Crystal; System; Functional; Remark; Result
hydroxylated (101) face of α-cristobalite SiO2 with 4.9 OH nm⁻² present as single silanols; "band of the Si-O stretch of OH bonded to Si (mixed with the motion of the slab's own bonds; the higher in wavenumber of 2 such; one mode per cell) at the reacting site before the step O-Hf(C5H5)(NMe2)2* → O-HfH(C5H5)(NMe2)* + MeN=CH2 (earlier: HfCp(NMe2)3 binds at O-H and loses NMe2 as HNMe2), supercell cross-section 1.6 nm²"; rev-vdW-DF2; such values missed their lab check in r2SCAN+rVV10; band position (harmonic approximation) 946 cm⁻¹
monoclinic HfO2; Zr–H defect pair (Zr_Hf–H_i), charge +1, C1 symmetry, local vibrational mode: the 2nd highest of 2, a bend or wag of H across its bond to O; PBEsol at r2SCAN's lattice; -; harmonic wavenumber ν̃ 926 cm⁻¹